First-principles data

r2SCAN+rVV10 predicts that the titanium tin telluride TiSn$_{15}$Te$_{16}$ (Im$\bar{3}$m) has a cell volume per atom of 31 Å³ per atom.